Computed values

Ni2TaPO7 (space group Cm)
functional: r²SCAN
remark: not the ground state; doubtful
hole mass (harmonic mean over directions): 6.019 m_e

CrTiSiC3 (space group P3m1)
functional: HISS
remark: doubtful
theoretical band gap: 0.58 eV

TiS2 (space group I4/m)
functional: r²SCAN
lattice constant a: 12.57 Å
lattice constant c: 3.425 Å
density: 2.749 g/cm³
mean distance to the nearest neighbour: 2.369 Å
observed: TiS2 (P-3m1): density 3.22 g/cm³ (293 K)

AuGeTe4 (space group C2/m), ε_biax = +1.2% in the (010) plane
functional: MACE-MPA-0 (machine-learned potential)
energy relative to the unstrained cell: 1.967 meV/atom
mean in-plane stress, positive in tension: 0.351 GPa